With r²SCAN+rVV10, we obtain for ZrCp(NMe2)3 adsorbed on bare cubic TaN(100), distorted (coverage 0.65 per nm², intact) (remark: the thin slab distorts; the surface is metastable, as it has a lower form) a Bader net charge on the adsorbed molecule or its fragments of -0.32 e and a change in surface work function due to the adsorbate of -0.75 eV.